First-principles data

crystal, symmetry, case, method, remark, result
CSeSnZn, I2₁2₁2₁, +1.5% uniaxial strain along [010], HSE06, -, computed E_gap 0.59 eV
F₅NiOSn, C2/m, -, r²SCAN, -, magnetic moment per atom 0.38 μB/atom
GeSi₂Sn, R3m, +1.6% uniaxial strain along [1-100], PBEsol, without LO-TO splitting, top zone-centre optical mode 379 cm⁻¹
CdCl₄Mn, -, "isolated sheet, +2% uniaxial strain in its plane, at right angles to a shortest lattice vector, other dimensions held", PBEsol, -, "highest spin magnetic moment among all atomic sites 4.329 Bohr magnetons; ΔE vs. the undeformed cell 1.078 meV per atom; σ2D (uniaxial, tensile positive) 0.632 N/m"
Ni₃PdSi₈, P4/mmm, -, MACE-MPA-0 (machine-learned potential), without LO-TO splitting, top zone-centre optical mode 321 cm⁻¹
magnesium metagermanate, R32, -1.6% biaxial strain in the (11-20) plane, r²SCAN, doubtful, orientationally averaged effective hole mass (harmonic average) 2.407 mₑ
AgCoFePb, F4̄3m, -, WC, doubtful, density of states within about 0.2 eV of the Fermi energy 0.640 states/eV per atom; electron spin polarization in an energy window around EF -46.28 %
GeSi₆Sn, P3m1, -, PBE, -, lattice parameter a 3.971 Å; c lattice constant 13.18 Å; density 3.321 g/cm3; average nearest-neighbour interatomic distance 2.409 Å
Pb2GeSTe2, P3m1, -, PET-MAD-S 1.6 (machine-learned potential), -, lowest Γ-point phonon frequency excluding acoustic modes (imaginary reported as negative) 38.57 cm⁻¹
CN₂Ti₃, C2/c, -, r²SCAN, -, lattice parameter a 5.235 Å; b 9.051 Å; c lattice constant 5.232 Å; density 5.223 g/cm3; average nearest-neighbour interatomic distance 2.118 Å; lattice angle β of the conventional cell 109.6 °
AlIn₂N₃, P3m1, -, PBE, -, density 5.821 g/cm3; average nearest-neighbour interatomic distance 2.034 Å; lattice parameter a 3.411 Å; c lattice constant 16.91 Å; mean N-site bond distance (CN = 4) 2.100 Å
Fe₂Si₂Zr, I4/mmm, -, PBEsol, -, ρλ along the c-axis 9.349 10⁻¹⁶ Ω m²
PdRuSi₂, Pmc2₁, -, r²SCAN, doubtful, density of states within about 0.2 eV of the Fermi energy 0.127 states/eV per atom
cubic perovskite magnesium metastannate, -, -, PET-OMAD-S (machine-learned potential), -, cell volume per atom 12.7 Å^3/atom
AlGa₂P₂Sb, I4̄m2, -, PET-MAD-S 1.6 (machine-learned potential), -, lowest Γ-point phonon frequency excluding acoustic modes (imaginary reported as negative) 73.95 cm⁻¹
AlGaIn₂S₆, P6̄m2, -, MACE-MPA-0 (machine-learned potential), -, cell volume per atom 21.2 Å^3/atom